Simulation summary

compound  system  functional  remark  result
amorphous mixed oxide of indium, gallium and zinc in the atomic proportions 3:1:1  O atom (bonded to 2 In and 1 Ga; 3.59 Å from the defect) at interstitial H (charge -1; as H on metal; nearest metals In at 1.9 Å, In at 2.2 Å, Ga at 2.8 Å, Zn at 2.9 Å and In at 2.9 Å)  DFT-r2SCAN  such values missed their lab check; a learned potential made the glass; usually not the lowest form at this charge  NQCC C_Q for ¹⁷O 5.11 MHz; electric field gradient asymmetry parameter 0.30
amorphous In₂O₃  O atom (bonded to 4 In; 3.64 Å from the defect) at interstitial H (charge -1; as a hydroxyl; nearest metals In at 2.4 Å, In at 2.5 Å, In at 2.7 Å, In at 2.9 Å and In at 2.9 Å)  LAK on r2SCAN geometries  such values missed their lab check; a learned potential made the glass; it may ionize in a larger cell; metals trap two of the electrons, and in HSE06 such forms are almost never as stable as charge +1; includes a lasting rearrangement of the glass  NQCC C_Q for ¹⁷O 1.35 MHz
amorphous Ga2O3  O atom (bonded to 3 Ga at 1.88 to 1.92 Å), defect-free, quenched sample 6  HSE06 on r2SCAN geometries  such values missed their lab check; a learned potential made the glass  NQCC C_Q for ¹⁷O 6.50 MHz
amorphous In-Ga-Zn oxide (In:Ga:Zn = 1:3:6)  O atom (bonded to 1 Ga and 2 Zn; to 1 Ga and 3 Zn without the defect; 2.86 Å from the defect) at an O vacancy with one H 4.0 Å away (charge -1; as H on metal; the missing O was bonded to 2 Ga and 2 Zn; the metals nearest to the vacant site are Ga at 1.3 Å, Zn at 1.8 Å, Zn at 2.0 Å, Zn at 3.1 Å and Ga at 3.6 Å)  HSE06 on r2SCAN geometries  such values missed their lab check; a learned potential made the glass; metals trap two of the electrons, and in HSE06 such forms are almost never as stable as charge +1; includes a lasting rearrangement of the glass  NQCC C_Q for ¹⁷O 4.58 MHz